First-principles data

hydroxylated monoclinic ZrO2(-111), with 4.5 bridging OH per nm², Cl atom (bonded to Zr of the surface; accepting 2 H bonds from O) of reacted SiMe3Cl (split into C3H9Si (on O) and Cl (on Zr)), coverage 0.75 per nm² | r2SCAN+rVV10 (remark: other products may be lower) | Cl–Zr(surf) bond length: 2.66 angstrom | smallest hydrogen–acceptor separation in hydrogen bonds donated to this atom by oxygen: 1.99 angstrom | height above the topmost non-hydrogen atom of the adsorbate-free surface: 1.1 angstrom